- YFeScCrN4 in C2/m: r²SCAN volume per atom 10.8 Å3/atom
- In3SbS4 in P2_1/m: r2SCAN+rVV10 volume per atom 25.5 Å3/atom
- sodium silver chromium oxide Na2AgCr2O8 in C2/m: r2SCAN+U volume per atom 13.1 Å3/atom
- LaLuGa2O6 in Ibca: r²SCAN volume per atom 12.8 Å3/atom
- platinum copper phosphide PtCu2P2 in Cmc2_1: r2SCAN+rVV10 volume per atom 14.1 Å3/atom
- Sn2MoTe5 in P3: r2SCAN+rVV10 volume per atom 30.0 Å3/atom
- lanthanum magnesium silicide LaMgSi2 in Cmmm: r²SCAN volume per atom 21.7 Å3/atom
- nickel niobium nitride NiNb2N4 in C2/m: r²SCAN volume per atom 13.1 Å3/atom
- tantalum niobium carbide TaNb2C3 in P6_3/mmc: r²SCAN volume per atom 11.3 Å3/atom
- intermetallic PtGaAl in R-3m: r²SCAN volume per atom 17.2 Å3/atom
- Ag3CuTeS in P2_1: HSE06+D3 volume per atom 19.1 Å3/atom
- Mg2(SO4)S in P-1: r2SCAN+rVV10 volume per atom 13.7 Å3/atom